With r2SCAN with HSE06's shift, we obtain for amorphous germanium-arsenic-selenium (50 at.% Ge, 19 at.% As and 31 at.% Se) (remark: a learned potential made the glass) a refractive index at a wavelength of 1550 nm of 4.062.

With r2SCAN with HSE06's shift, we obtain for amorphous germanium-tellurium-selenium-sulfur (26 at.% Ge, 38 at.% Te, 18 at.% Se and 18 at.% S) (remark: a learned potential made the glass) a refractive index at a wavelength of 1550 nm of 3.182.

With r2SCAN with HSE06's shift, we obtain for amorphous arsenic-tellurium-selenium (32 at.% As, 29 at.% Te and 39 at.% Se) (remark: a learned potential made the glass) a refractive index at a wavelength of 1550 nm of 3.452.

Calculations on amorphous germanium-arsenic-selenium (11 at.% Ge, 11 at.% As and 78 at.% Se) with r2SCAN with HSE06's shift (remark: a learned potential made the glass) yield a refractive index at a wavelength of 1550 nm of 2.551.